Calculated properties

The (0001) surface of Sb4As2Se3 in P-3m1 was studied in r2SCAN+rVV10, where its surface energy equals 0.19 J/m2.
Within r2SCAN meta-GGA, In₂GeTe(102) surface in I4̄2d, no. 122 is found to have a surface energy of 0.49 J/m2.
MgNi₂Si₂(104) surface in I4/mmm, no. 139 (NSP calculation) was studied in r2SCAN meta-GGA, where its surface energy equals 1.35 J/m2.
In₂AlAsSe₃(201) surface in Cm, no. 8 was studied in r2SCAN+rVV10, where its surface energy equals 0.60 J/m2.
Mn₂Pd₅Sn(031) surface in Pbam, no. 55 was studied in r2SCAN meta-GGA, where its surface energy equals 1.45 J/m2.
Within r2SCAN meta-GGA, eta-Fe₅Si₃(101̄1) surface is found to have a surface energy of 1.98 J/m2.
Within r2SCAN+rVV10, the (110) surface of Pb3SnTe4 in Pm-3m is found to have a surface energy of 0.41 J/m2.
Within r2SCAN+rVV10, Sn₅Se₆(101̄) surface in C2/m, no. 12 is found to have a surface energy of 0.33 J/m2.
Cs₂ZrF₆(011̄2) surface in P3̄m1, no. 164 was studied in r2SCAN meta-GGA, where its surface energy equals 0.18 J/m2.
Ga₄GeSb₂Se(102) surface in I4̄2m, no. 121 was studied in r2SCAN meta-GGA, where its surface energy equals 0.58 J/m2.
Within r2SCAN+rVV10, NaZn₂GaSe₄(001) surface in I4̄2m, no. 121 is found to have a surface energy of 0.57 J/m2.
The (001) surface of Rb2Lu4Cu4S9 in C2/m (another cut) was studied in r2SCAN meta-GGA, where its surface energy equals 0.52 J/m2.
Mn₅Co₃(221) surface in Cmmm, no. 65 was studied in r2SCAN meta-GGA, where its surface energy equals 2.29 J/m2.
Within r2SCAN meta-GGA, the (110) surface of Mg2Ni7 in C2/m is found to have a surface energy of 1.88 J/m2.
Within r2SCAN meta-GGA, C36 NbZn₂(112̄4) surface in P6₃/mmc, no. 194 is found to have a surface energy of 2.10 J/m2.
The (211) surface of In3AlP4 in I-42m was studied in r2SCAN meta-GGA, where its surface energy equals 0.95 J/m2.
tetragonal CuRh₂O₄(001) surface was studied in r2SCAN meta-GGA, where its surface energy equals 1.28 J/m2.
Ti₄Ni₄Ge₇(211) surface in I4/mmm, no. 139 (NSP calculation) was studied in r2SCAN meta-GGA, where its surface energy equals 1.51 J/m2.
Al₂VO₅(011) surface in Cmcm, no. 63 was studied in r2SCAN+rVV10, where its surface energy equals 1.16 J/m2.
TeBr₂(013) surface in P1, no. 1 was studied in r2SCAN+rVV10, where its surface energy equals 0.15 J/m2.
The (105) surface of HfCo2B2 in I4/mmm (no spin) was studied in r2SCAN meta-GGA, where its surface energy equals 3.07 J/m2.
Ca₃PN(110) surface in Pm3̄m, no. 221 was studied in r2SCAN+rVV10, where its surface energy equals 0.96 J/m2.
Within r2SCAN meta-GGA, AgGa₂Te₃I(010) surface in Cm, no. 8 is found to have a surface energy of 0.32 J/m2.
Within r2SCAN meta-GGA, Nowotny–Juza LiZnAs(110) surface is found to have a surface energy of 0.58 J/m2.
Within r2SCAN+rVV10, BiInTe(011̄4) surface in P3m1, no. 156 is found to have a surface energy of 0.49 J/m2.
The (110) surface of Rb2NaScF6 in Fm-3m was studied in r2SCAN meta-GGA, where its surface energy equals 0.47 J/m2.
LiWRu₂(331) surface in Fm3̄m, no. 225 was studied in r2SCAN meta-GGA, where its surface energy equals 2.66 J/m2.
Co₃C(110) surface in Pnma, no. 62 was studied in r2SCAN meta-GGA, where its surface energy equals 2.16 J/m2.
Within r2SCAN meta-GGA, Ba₃SrSb₂O₉(011̄) surface in P1̄, no. 2 (remark: may be polar) is found to have a surface energy of 1.07 J/m2.
Within r2SCAN+rVV10, Sn₃Se₄(130) surface in Cmmm, no. 65 is found to have a surface energy of 0.33 J/m2.
Within r2SCAN meta-GGA, the (110) surface of NbAu in P4/nmm is found to have a surface energy of 1.66 J/m2.
Sc₂CuSi₂(310) surface in P4/mbm, no. 127 was studied in r2SCAN meta-GGA, where its surface energy equals 1.55 J/m2.